First-principles data

crystal & symmetry & case & theory & remark & result \\
\hline
Ba2Bi2O5 & P21/c & holes & HSE06 + spin-orbit coupling & - & Seebeck coefficient at 600 K (doping 1e+18 per cm³) 698 μV/K; Seebeck coefficient at 600 K (doping 1e+19 per cm³) 500 μV/K; Seebeck coefficient at 600 K (doping 1e+20 per cm³) 306 μV/K; Seebeck coefficient at 600 K (doping 1e+21 per cm³) 134 μV/K \\
Ba₂PdP₂O₈ & C2/m & electrons as charge carriers & r²SCAN + spin-orbit coupling & - & Seebeck coefficient at 600 K (doping 1e+18 per cm³) -753 μV/K; Seebeck coefficient at 600 K (doping 1e+19 per cm³) -554 μV/K; Seebeck coefficient at 600 K (doping 1e+20 per cm³) -355 μV/K; Seebeck coefficient at 600 K (doping 1e+21 per cm³) -147 μV/K \\
PtBaO₂ & Cmcm & electrons as charge carriers & r²SCAN + spin-orbit coupling & The undoped crystal's own electrons and holes change the coefficient by 10 μV/K or more up to 10¹⁸ per cm³ at 900 K, and the second set's often at heavier doping and lower temperature too. Those values hang on the gap, and on giving electrons and holes the same relaxation time. r2SCAN usually makes a gap too narrow. HSE06 gives these bands a gap of 1.85 eV & Seebeck coefficient at 600 K (doping 1e+18 per cm³) -532 μV/K; Seebeck coefficient at 600 K (doping 1e+19 per cm³) -335 μV/K; Seebeck coefficient at 600 K (doping 1e+20 per cm³) -155 μV/K; Seebeck coefficient at 600 K (doping 1e+21 per cm³) -86 μV/K \\
BiSb₃Te₆ & Cm & electrons as charge carriers & HSE06 + spin-orbit coupling & - & Seebeck coefficient at 600 K (doping 1e+18 per cm³) 19 μV/K; Seebeck coefficient at 600 K (doping 1e+19 per cm³) -114 μV/K; Seebeck coefficient at 600 K (doping 1e+20 per cm³) -91 μV/K \\
BiCa₃P & Pnma & holes in the valence band & HSE06 + spin-orbit coupling & - & Seebeck coefficient at 600 K (doping 1e+18 per cm³) 523 μV/K; Seebeck coefficient at 600 K (doping 1e+19 per cm³) 330 μV/K; Seebeck coefficient at 600 K (doping 1e+20 per cm³) 171 μV/K; Seebeck coefficient at 600 K (doping 1e+21 per cm³) 50 μV/K \\
AsTeS₂ & P1 & electrons as charge carriers & r²SCAN + spin-orbit coupling & The undoped crystal's own electrons and holes change the coefficient by 10 μV/K or more up to 10¹⁸ per cm³ at 900 K, and the second set's often at heavier doping and lower temperature too. Those values hang on the gap, and on giving electrons and holes the same relaxation time. r2SCAN usually makes a gap too narrow. HSE06 gives these bands a gap of 1.45 eV & Seebeck coefficient at 600 K (doping 1e+18 per cm³) -578 μV/K; Seebeck coefficient at 600 K (doping 1e+19 per cm³) -380 μV/K; Seebeck coefficient at 600 K (doping 1e+20 per cm³) -191 μV/K; Seebeck coefficient at 600 K (doping 1e+21 per cm³) -52 μV/K \\
SrCrO4 & P21/c & electrons & r²SCAN + spin-orbit coupling & The electrons are so heavy that they may hop rather than move in bands, which the calculation assumes & Seebeck coefficient at 600 K (doping 1e+18 per cm³) -866 μV/K; Seebeck coefficient at 600 K (doping 1e+19 per cm³) -668 μV/K; Seebeck coefficient at 600 K (doping 1e+20 per cm³) -469 μV/K; Seebeck coefficient at 600 K (doping 1e+21 per cm³) -270 μV/K \\
Ca₂PdP₂O₈ & C2/m & electrons as charge carriers & r²SCAN + spin-orbit coupling & - & Seebeck coefficient at 600 K (doping 1e+18 per cm³) -769 μV/K; Seebeck coefficient at 600 K (doping 1e+19 per cm³) -571 μV/K; Seebeck coefficient at 600 K (doping 1e+20 per cm³) -372 μV/K; Seebeck coefficient at 600 K (doping 1e+21 per cm³) -166 μV/K \\
SnBiBS₄ & P2₁ & holes in the valence band & r²SCAN + spin-orbit coupling & - & Seebeck coefficient at 600 K (doping 1e+18 per cm³) 644 μV/K; Seebeck coefficient at 600 K (doping 1e+19 per cm³) 446 μV/K; Seebeck coefficient at 600 K (doping 1e+20 per cm³) 249 μV/K; Seebeck coefficient at 600 K (doping 1e+21 per cm³) 72 μV/K \\
Ag₂S₃ & Fdd2 & holes in the valence band & r²SCAN + spin-orbit coupling & The undoped crystal's own electrons and holes change the coefficient by 10 μV/K or more up to 10¹⁸ per cm³ at 900 K, and the second set's often at heavier doping and lower temperature too. Those values hang on the gap, and on giving electrons and holes the same relaxation time. r2SCAN usually makes a gap too narrow. HSE06 gives these bands a gap of 1.71 eV & Seebeck coefficient at 600 K (doping 1e+18 per cm³) 522 μV/K; Seebeck coefficient at 600 K (doping 1e+19 per cm³) 326 μV/K; Seebeck coefficient at 600 K (doping 1e+20 per cm³) 148 μV/K; Seebeck coefficient at 600 K (doping 1e+21 per cm³) 39 μV/K \\
W₂ZrO₈ & P3̄m1 & electrons as charge carriers & r²SCAN + spin-orbit coupling & - & Seebeck coefficient at 600 K (doping 1e+18 per cm³) -638 μV/K; Seebeck coefficient at 600 K (doping 1e+19 per cm³) -440 μV/K; Seebeck coefficient at 600 K (doping 1e+20 per cm³) -254 μV/K; Seebeck coefficient at 600 K (doping 1e+21 per cm³) -108 μV/K \\
AlSO₅H & C2/c & electrons as charge carriers & HSE06 + spin-orbit coupling & - & Seebeck coefficient at 600 K (doping 1e+18 per cm³) -490 μV/K; Seebeck coefficient at 600 K (doping 1e+19 per cm³) -294 μV/K; Seebeck coefficient at 600 K (doping 1e+20 per cm³) -121 μV/K \\